First-principles data

formula  system  method  remark  shortest O–Hf bond length [Å]  distance from O to its farthest bonded Hf neighbor [Å]  O(surface)-Zr(adsorbate) bond distance [Å]
hydroxylated ($\bar{1}$11) face of monoclinic-phase HfO$_{2}$ bearing 2.3 terminal and 2.3 bridging OH groups per square nanometer  surface O atom (bonded to 3 Hf, and to Zr of the adsorbate; 1.5 Å below the adsorbate-free surface's top heavy atom) beside the adsorbed product of the step O-H* + ZrCl4 → O-ZrCl3* + HCl, adsorption density 0.76 nm⁻²  r2SCAN+rVV10  the product may have lower forms  2.13  2.25  2.25